Simulation summary

YbPt2Pb [Pmma]; r2SCAN+rVV10; ρ_calc 14.95 g/cm^3; formation energy with respect to competing phases 70 meV per atom; atomization energy per atom 5.17 eV per atom; density of states at the Fermi level 1.31 per eV per atom
AcPd2B [Cmcm], (001)-oriented surface; r2SCAN; work function Φ 1.97 eV
Ru3Ir3Pt2P4 [P-43m]; r2SCAN; theoretical bandgap energy 0.00 eV
LaAgSi [I4_1md]; r2SCAN; theoretical bandgap energy 0.00 eV
C1b MgAgAs; PBE; total magnetic moment per atom 0.00 μ_B/atom
Ba5W2O11 [C2/m]; r2SCAN+rVV10; ρ_calc 7.10 g/cm^3; atomization energy per atom 6.28 eV per atom
palladium homoepitaxy on the (100) surface at a growth temperature of 400 K and a growth rate of 0.3 ML/s; VASP (PBE); terrace migration energy Em 0.737 eV; barrier for diffusion down a step 0.901 eV; log10(island count per cm2) 12.85; seed-layer fraction not covered at 1 monolayers 30.4 %; atoms incorporated in the seed via site exchange 0.0 %
bismuth thiochloride (BiSCl) [P-3m1], (0001)-oriented surface; r2SCAN+rVV10; ionization energy 6.94 eV